the Si₄₀O₇₀ model of amorphous SiOₓ with x = 1.75 (over 5 cells of 110 atoms) was studied in r2SCAN+rVV10 (remark: the glass is a bond-switching model), where its density equals 2.25 g/cm³.
Mg(Si) in TaSi₂ [P6₂22, hexagonal] (rich limits set by the pure elements or spontaneous vacancies, ignoring other compounds) was studied in optB86b-vdW on r2SCAN geometries (remark: not checked against measurements), where its E_sol(Mg), Ta-rich, μ_Mg = E_bulk(Mg) equals 0.51 eV and its E_sol(Mg), Si-rich, μ_Mg = E_bulk(Mg) equals 1.19 eV.